compound, space group, case, theory, remark, energy of substitution [eV]
zinc-blende AsIn, F-43m, "gold replacing indium, site fraction 1/16", hybrid DFT (HSE06), doubtful, 2.38
yttrium palladium silicide (Y2Pd5Si2), P4/mmm, "bismuth replacing silicon, site fraction 1/8", MACE-MPA-0 (machine-learned potential), -, 1.87
intermetallic La2InGa, P4/mmm, "tin replacing gallium, site fraction 1/8", optPBE-vdW, -, -0.21
NbCo3Al2, P4/mmm, "Cd substituting for Al, 1 in 8", OFR2, doubtful: it includes the strain energy of another functional's geometry, 2.82